Within HSE06, V_{O} in rhombohedral MgBa₂C₆O₆N₆ (R3̄, #148) (remark: further charges may be stable) is found to have a trap level Et − Ev (+/2+) of 0.66 eV, a trap depth Ec − Et (+/2+) of 5.03 eV, a trap level Et − Ev (0/+) of 2.26 eV, a trap depth Ec − Et (0/+) of 3.43 eV, a trap level Et − Ev (−/0) of 5.33 eV and a trap depth Ec − Et (−/0) of 0.36 eV.
Within r²SCAN, the (100) surface of Zr2Cu2Si2AsP (P4mm) (ending in ZrCuSiP over ZrCuSiAs) is found to have an E_vac − EF of 4.46 eV.
Ca_{Ga} in monoclinic Ga₂Ca₃N₄ (C2/c, #15) was studied in r²SCAN with HSE06 band edges (remark: further charges may be stable), where its trap level Et − Ev (−/0) equals 0.68 eV and its trap depth Ec − Et (−/0) equals 2.50 eV.
Within HSE06, Cr_{Al} in beta-strontium aluminate (P6₃, #173) is found to have a trap level Et − Ev (+/2+) of 0.98 eV, a trap depth Ec − Et (+/2+) of 4.85 eV, a trap level Et − Ev (0/+) of 3.20 eV, a trap depth Ec − Et (0/+) of 2.63 eV, a trap level Et − Ev (−/0) of 4.70 eV and a trap depth Ec − Et (−/0) of 1.13 eV.
Within HSE06, a (201̄)-oriented monoclinic C₈H₁₀K₄O₁₃ surface (C2, #5) (outermost layer H, subsurface O, from the bulk band edges) is found to have an ionization energy of 5.81 eV.
Fe_{In} in chalcopyrite silver indium sulfide was studied in HSE06, where its emission linewidth at room temperature for hole capture by the -1 charge state equals 0.28 eV.
The (0001) surface of Ba2CoRhGa6 (R-3m) (ending in Rh over Ba and, on the other side, ending in Ba over 3 Ga) was studied in r²SCAN, where its mean surface excess energy per unit area equals 1.03 J m-2 and its mean surface stress (fxx + fyy)/2 (tension positive) equals 0.5 N/m.
orthorhombic VCN₂F (Cmcm, #63) was studied in HSE06, where its theoretical energy band gap of an isolated layer equals 2.65 eV.
C_{O} in trigonal yttrium oxyfluoride (in the growth that favours it most) was studied in r²SCAN with HSE06 band edges (remark: further charges may be stable), where its formation energy with the Fermi level at midgap equals 3.91 eV.
Within r²SCAN, the (100) surface of PuWC2 (Pnma) (ending in C over C and PuW) is found to have a scalar surface stress ½ Tr f (positive if tensile) of -3.6 N/m.
Within r²SCAN, tetragonal Ca₃BN₃ (P4/mmm, #123) is found to have a formation enthalpy of -1.27 eV atom⁻¹.
Al_{Si} in hexagonal SiP₂O₇ (silicon pyrophosphate) (P6₃/m, #176) was studied in r²SCAN with HSE06 band edges (remark: further charges may be stable), where its FWHM at room temperature of the luminescence from electron capture by a centre of charge 0 equals 0.98 eV.
O_{P} in orthorhombic CuMgP (Pnma, #62) (in the growth that favours it most) was studied in r²SCAN with HSE06 band edges, where its defect formation energy ΔHD,q (q = +1, EF = EV) equals 2.80 eV, its defect formation energy ΔHD,q (q = 0, EF = EV) equals 3.17 eV and its defect formation energy ΔHD,q (q = -1, EF = EV) equals 3.62 eV.
The (010) surface of Ba3Zn6Si4TeO20 (C2/m) (ending in half a plane of O over Si2O4, from the bulk band edges) was studied in r²SCAN, where its ionization energy equals 7.03 eV.
A chemically disordered alloy of YSc₃Ir₇Ge₆ (Im3̄m, #229) was studied in r²SCAN, where its formation enthalpy equals -0.93 eV atom⁻¹.
Within HSE06, V_{O} in rhombohedral InY₃O₆ (R3̄, #148) (site 18f at 0.03 0.21 0.4) (remark: further charges may be stable) is found to have a trap level Et − Ev (+/2+) of 2.88 eV, a trap depth Ec − Et (+/2+) of 2.32 eV, a trap level Et − Ev (0/+) of 3.09 eV and a trap depth Ec − Et (0/+) of 2.11 eV.